Simulation summary

ZnInAl3As4Se (space group R3m, #160) (temperature: 300) was studied in Boltzmann equation in r2SCAN, where its r²SCAN-calculated mean κ_ph at 300 K equals 15.4 W/(m·K), its worst-direction phonon thermal conductivity k_ph at 300 K (Boltzmann transport, r2SCAN) equals 8.29 W/(m·K), its anisotropy factor κ_lat(max)/κ_lat(min) at T = 300 K from the BTE with the r2SCAN meta-GGA equals 2.29, its mean relative spectral width of the phonon modes at 300 K from Boltzmann transport theory at the r²SCAN level equals 0.74 % and its coherence fraction κ_C/(κ_P + κ_C) at 300 K from r2SCAN BTE calculations equals 0.58 %.